DFT results

Cs2Y2PaSe6 [C2/m]
functional: r2SCAN+rVV10
mean phonon frequency (Cs): 58 cm-1
mean phonon frequency (Y): 142 cm-1
mean phonon frequency (Pa): 102 cm-1
mean phonon frequency (Se): 131 cm-1

topaz (Al2SiO4F2), p-type carriers
functional: r2SCAN+SOC
Seebeck coefficient at 900 K (doping 1e+18 per cm³): 773 μV/K
Seebeck coefficient at 900 K (doping 1e+19 per cm³): 575 μV/K
Seebeck coefficient at 900 K (doping 1e+20 per cm³): 377 μV/K
Seebeck coefficient at 900 K (doping 1e+21 per cm³): 185 μV/K

scheelite-type SrZnF4, p-type carriers
functional: r2SCAN+SOC
remark: The holes are so heavy that they may hop rather than move in bands, which the calculation assumes
Seebeck coefficient at 300 K (doping 1e+18 per cm³): 783 μV/K
Seebeck coefficient at 300 K (doping 1e+19 per cm³): 585 μV/K
Seebeck coefficient at 300 K (doping 1e+20 per cm³): 389 μV/K
Seebeck coefficient at 300 K (doping 1e+21 per cm³): 207 μV/K

BaGe7P12 [R-3], T = 300 K
functional: DFT-r2SCAN
lattice thermal conductivity: 3.5 W/(m K)
isotopically pure lattice thermal conductivity: 3.6 W/(m K)
lattice thermal conductivity in 100 nm grains: 2.2 W/(m K)
lattice thermal diffusivity: 2.1 mm²/s
isochoric heat capacity: 1.66 MJ/(m³ K)
heat capacity weighted anharmonic linewidth percent of frequency: 1.1